First-principles data

compound  symmetry  case  theory  change of the net moment by a vacancy [μB]
Ca2PbZrO6  R-3  neutral O vacancy  r2SCAN  0.00
rock-salt YN  Fm-3m  neutral N vacancy  r2SCAN  0.00
Ca2Cd2As2Se  No. 166  neutral vacant selenium site (VSe)  r2SCAN+rVV10  0.00
KCu7S4  No. 1  neutral vacant copper site (VCu)  r2SCAN  0.00
Sr4GeTe2  No. 122  neutral vacant tellurium site (VTe)  r2SCAN+rVV10  0.00
Ti3B8O6N8  No. 147  neutral vacant nitrogen site (VN)  r2SCAN  0.98
Li18ScHf3Zr5N17  No. 1  neutral vacant nitrogen site (VN)  r2SCAN  0.99
InAlN2  No. 33  neutral vacant nitrogen site (VN)  r2SCAN  0.00
Hf6Nb43Ge23  No. 6  neutral vacant niobium site (VNb)  r2SCAN  0.00
YRh2Si2  No. 139  neutral vacant yttrium site (VY)  r2SCAN  0.00
BiCoGeO5  No. 55  neutral vacant oxygen site (VO)  r2SCAN+U  2
Ir2Ga  Pnma  neutral Ir vacancy  r2SCAN  0.00